Compound & Space group & Case & Theory & Remark & Result \\
\hline
MoSeTe & - & 2D sheet & LDA & doubtful & electron affinity 3.7 eV \\
triclinic PdPtAs$_4$ & P$\bar{1}$, No. 2 & periodic 1/1 multilayer & GLLB-SC & doubtful: the k-points may have missed a band edge, or a crossing of bands & calculated band gap 0.5 eV \\